First-principles data

Calculations on a neutral Ti-on-Ru antisite in Ti3RuPd4 in P4/mmm (32-atom cell) with DFT-r2SCAN yield an average outward relaxation of the first-neighbor shell around the defect of 0.004 Å and a maximum change in position of a host atom of 0.128 Å. Calculations on a neutral In-on-Ga antisite (site 2 of 2) in InGa3Al2N6 in C222 (24-atom cell) with DFT-r2SCAN yield an average outward relaxation of the first-neighbor shell around the defect of 0.150 Å and a maximum change in position of a host atom of 0.157 Å. Calculations on a neutral Se vacancy (site 3 of 3) in orthorhombic Zn6SSe5 in Pmm2 (24-atom simulation cell) with DFT-HSE06 yield an average outward relaxation of the first-neighbor shell around the defect of -0.275 Å and a maximum change in position of a host atom of 0.606 Å. With r2SCAN+rVV10, we obtain for a neutral Te vacancy (site 1 of 4) in Ti2WMoTe8 in P-6m2 (48-atom cell) an average outward relaxation of the first-neighbor shell around the defect of 0.356 Å and a maximum change in position of a host atom of 1.010 Å. Calculations on a neutral O vacancy (4-fold site) in Sr2CrTaO6 in I4/m (30-atom cell) with DFT-r2SCAN (remark: not the ground state) yield an average outward relaxation of the first-neighbor shell around the defect of -0.038 Å and a maximum change in position of a host atom of 0.113 Å. With DFT-r2SCAN, we obtain for a neutral Mo vacancy (site 2 of 2) in TaWMo2N4 in C2 (24-atom cell) an average outward relaxation of the first-neighbor shell around the defect of 0.062 Å and a maximum change in position of a host atom of 0.099 Å. Calculations on a neutral W vacancy in monoclinic WYO4 in C2/c (24-atom simulation cell) with DFT-r2SCAN yield an average outward relaxation of the first-neighbor shell around the defect of 0.286 Å and a maximum change in position of a host atom of 0.384 Å. With r2SCAN+rVV10, we obtain for a neutral Zr-on-Pt antisite (next to 3 Se and 3 Te) in ZrPtSe2Te2 in P3m1 (36-atom cell) an average outward relaxation of the first-neighbor shell around the defect of 0.163 Å and a maximum change in position of a host atom of 0.262 Å. Calculations on a neutral In vacancy (site 1 of 3) in monoclinic In3Sc3YN7 in Cm (42-atom simulation cell) with DFT-r2SCAN yield an average outward relaxation of the first-neighbor shell around the defect of 0.118 Å and a maximum change in position of a host atom of 0.136 Å. With DFT-r2SCAN, we obtain for a neutral Nb vacancy (site 2 of 5) in orthorhombic Al3Nb12Ti in Pmmm (32-atom simulation cell) an average outward relaxation of the first-neighbor shell around the defect of 0.013 Å and a maximum change in position of a host atom of 0.220 Å. Calculations on a neutral Sn antisite on the Ge site (next to 2 Si and 2 Sn) in triclinic Sn2GeSi2 in P1 (30-atom simulation cell) with DFT-r2SCAN yield an average outward relaxation of the first-neighbor shell around the defect of 0.132 Å and a maximum change in position of a host atom of 0.150 Å. Calculations on a neutral vanadium antisite on the W site in rhombohedral VTi2WC4 in R-3m (32-atom simulation cell) with DFT-r2SCAN yield an average outward relaxation of the first-neighbor shell around the defect of -0.030 Å and a maximum change in position of a host atom of 0.032 Å. Calculations on a neutral Ru vacancy in tetragonal RuCaB in P4/nmm (24-atom simulation cell) with DFT-r2SCAN yield an average outward relaxation of the first-neighbor shell around the defect of 0.098 Å and a maximum change in position of a host atom of 0.179 Å. Calculations on a neutral Co vacancy (next to 12 Co) in tetragonal Co4Ir in I4/mmm (25-atom simulation cell) with DFT-PBEsol yield an average outward relaxation of the first-neighbor shell around the defect of -0.024 Å and a maximum change in position of a host atom of 0.064 Å. With DFT-r2SCAN, we obtain for a neutral W vacancy (site 2 of 3) in hexagonal W5VN6 in P-6m2 (48-atom simulation cell) an average outward relaxation of the first-neighbor shell around the defect of 0.005 Å and a maximum change in position of a host atom of 0.197 Å. Calculations on a neutral P vacancy (next to 4 Ga) in trigonal AlGa5N4P2 in P3 (36-atom simulation cell) with DFT-r2SCAN yield an average outward relaxation of the first-neighbor shell around the defect of -0.223 Å and a maximum change in position of a host atom of 0.266 Å. With DFT-r2SCAN, we obtain for a neutral Zr vacancy in cubic ZrY3O in Pm-3m (40-atom simulation cell) an average outward relaxation of the first-neighbor shell around the defect of 0.048 Å and a maximum change in position of a host atom of 0.070 Å. With DFT-r2SCAN, we obtain for a neutral Ba vacancy (site 2 of 2) in Ba3Ti2MnO9 in P-3m1 (30-atom cell) an average outward relaxation of the first-neighbor shell around the defect of 0.007 Å and a maximum change in position of a host atom of 0.282 Å. With DFT-r2SCAN, we obtain for a neutral Sb vacancy (next to 6 Ba and 1 Y) in Ba3YSb3 in C2/c (28-atom cell) an average outward relaxation of the first-neighbor shell around the defect of 0.000 Å and a maximum change in position of a host atom of 0.197 Å. Calculations on a neutral F vacancy (site 1 of 4) in monoclinic Ge2OF4 in Cc (28-atom simulation cell) with r2SCAN+rVV10 yield an average outward relaxation of the first-neighbor shell around the defect of -0.096 Å and a maximum change in position of a host atom of 0.286 Å. With DFT-r2SCAN, we obtain for a neutral Na vacancy (site 2 of 3) in rhombohedral MoNa3O3F3 in R3 (30-atom simulation cell) an average outward relaxation of the first-neighbor shell around the defect of 0.128 Å and a maximum change in position of a host atom of 0.202 Å. With rVV10, we obtain for a neutral Se vacancy (site 3 of 3) in triclinic Ga8Te4Se3S in P1 (32-atom simulation cell) an average outward relaxation of the first-neighbor shell around the defect of 0.188 Å and a maximum change in position of a host atom of 0.545 Å. With DFT-r2SCAN, we obtain for a neutral Bi antisite on the P site in tetragonal Ba4PBiO in I4mm (35-atom simulation cell) an average outward relaxation of the first-neighbor shell around the defect of 0.069 Å and a maximum change in position of a host atom of 0.369 Å. With DFT-r2SCAN, we obtain for a neutral O vacancy (2-fold site) in BaCaTa2O6 in P4/mmm (30-atom cell) an average outward relaxation of the first-neighbor shell around the defect of -0.581 Å and a maximum change in position of a host atom of 0.581 Å. Calculations on a neutral La vacancy in orthorhombic Al2Pt3La in Cmcm (24-atom simulation cell) with DFT-r2SCAN yield an average outward relaxation of the first-neighbor shell around the defect of -0.251 Å and a maximum change in position of a host atom of 0.330 Å. Calculations on a neutral O vacancy in orthorhombic AlZr3O in Cmcm (30-atom simulation cell) with DFT-r2SCAN yield an average outward relaxation of the first-neighbor shell around the defect of 0.024 Å and a maximum change in position of a host atom of 0.109 Å. With DFT-r2SCAN, we obtain for a neutral W vacancy (site 1 of 2) in orthorhombic MoWTaP3 in Pmm2 (48-atom simulation cell) an average outward relaxation of the first-neighbor shell around the defect of -0.049 Å and a maximum change in position of a host atom of 0.069 Å. With DFT-r2SCAN, we obtain for a neutral Pt vacancy (site 4 of 5) in tetragonal Pt14HfMg in P4/mmm (32-atom simulation cell) an average outward relaxation of the first-neighbor shell around the defect of -0.051 Å and a maximum change in position of a host atom of 0.111 Å. Calculations on a neutral Au vacancy (site 2 of 4) in Au3CuSn4 in P-3m1 (48-atom cell) with DFT-r2SCAN yield an average outward relaxation of the first-neighbor shell around the defect of -0.120 Å and a maximum change in position of a host atom of 0.138 Å. With DFT-r2SCAN, we obtain for a neutral Pd vacancy in trigonal Ga2AgPd2Sc in P-3m1 (36-atom simulation cell) an average outward relaxation of the first-neighbor shell around the defect of -0.023 Å and a maximum change in position of a host atom of 0.131 Å. With DFT-r2SCAN, we obtain for a neutral Au-on-Ge antisite (next to 4 Au and 4 Zr) in ZrAuGe2 in C2/m (32-atom cell) an average outward relaxation of the first-neighbor shell around the defect of 0.023 Å and a maximum change in position of a host atom of 0.153 Å. Calculations on a neutral Te vacancy in rhombohedral Sc2TeS in R3m (28-atom simulation cell) with DFT-r2SCAN yield an average outward relaxation of the first-neighbor shell around the defect of 0.004 Å and a maximum change in position of a host atom of 0.138 Å.